{"compound": "MgZn3O4", "space_group": "Pm, monoclinic", "system": "+1.5% shear strain between [100] and [001]", "method": "PBE", "mh* (harmonic average over directions) [m₀]": 0.634, "total energy per atom referenced to zero strain [meV/atom]": 0.325, "shear stress component [GPa]": 0.580}
{"compound": "V2N", "space_group": "P4_2/mnm, tetragonal", "method": "PBE", "ρ0λ along c [10⁻¹⁶ Ω m²]": 8.574}